Computed values

monoclinic Ba2SrTl2AsP3 in Cm by r2SCAN → avg. NN distance at the Tl site (4 neighbors) 2.886 Å
Cu2Tl2STe3 in C2 by r2SCAN → avg. NN distance at the Tl site (4 neighbors) 2.842 Å
monoclinic MgGaTlSe2Te2 in C2 by r2SCAN → avg. NN distance at the Tl site (4 neighbors) 2.786 Å
monoclinic TlGaSSe in C2/m by r²SCAN+rVV10 → avg. NN distance at the Tl site (4 neighbors) 2.729 Å